Computed values

Formula  System  Method  Remark  min E_seg vs. substitutional solute in bulk IrAl (E_seg < 0: segregation favored) [eV]
Cu substituting for Ir at the metastable form of the coincidence interface of IrAl(110) with O-terminated α-quartz SiO2(0001)  A = 1.27 nm² per solute, coincidence lattice of 10:6 surface meshes, azimuthal rotation 0°, SiO2 strained by 1.4% and -0.6%  PBEsol  not checked against measurements; an idealized interface, with no sites tried inside the SiO2; the partner has distorted; the clean interface may be only metastable  -2.07